DFT results

According to RPA@r²SCAN, cubic CuRhSiZn [F4̄3m] has a formation energy of -0.12 eV atom⁻¹.

According to LAK, tetragonal BGeLiO₄ [I4̄] (remark: doubtful: it includes the strain energy of another functional's geometry) has a formation energy of -2.33 eV atom⁻¹.

According to r²SCAN+D3(BJ), rhombohedral GeS₃Sb [R3̄] (remark: doubtful: the reference from which the result counts may be unsound) has a formation energy of -0.34 eV atom⁻¹.

According to GGA-PBEsol, ZrTiPbO2 [Cmcm] (remark: doubtful) has a formation energy of -2.00 eV atom⁻¹.

At the GGA-PBEsol level, monoclinic As₄BaMg₂Sr₂ [C2/m] shows a formation energy of -0.97 eV atom⁻¹.

According to optB86b-vdW, trigonal Cd₂I₆Mn [P3̄1m] (remark: doubtful: it includes the strain energy of another functional's geometry) has a formation energy of -0.83 eV atom⁻¹.

According to GGA-PBEsol, cubic Mg₂NSc₆ [Fm3̄m] has a formation energy of -0.47 eV atom⁻¹.

At the vdW-DF3-opt2 level, tetragonal Au₅Pt₃ [P4/mmm] shows a formation energy of 0.04 eV atom⁻¹.

According to WC, tetragonal ordered Hf₀.₅Ti₀.₅Au [P4mm] has a formation energy of -0.52 eV atom⁻¹.

According to HSE, cubic Al₃GeNi₄ [Im3̄m] has a formation energy of -0.59 eV atom⁻¹.

At the PET-OMAD-S (machine-learned potential) level, rhombohedral CdCl₆K₂Sn [R3̄] shows a formation energy of -1.45 eV atom⁻¹.

According to HSE, cubic InNiPdSc [F4̄3m] has a formation energy of -0.74 eV atom⁻¹.

According to MACE-MPA-0+D3(BJ) (machine-learned potential), cubic Ba₂O₆PdZr [Fm3̄m] has a formation energy of -2.53 eV atom⁻¹.

According to SCAN+rVV10, monoclinic As₂GaIn₃PSb [Cm] has a formation energy of -0.22 eV atom⁻¹.

At the r²SCAN level, orthorhombic AgBaGeSnZn [Imm2] shows a formation energy of -0.41 eV atom⁻¹.

According to GGA-PBEsol, orthorhombic BrCl₅CsTiTl [Imm2] has a formation energy of -1.63 eV atom⁻¹.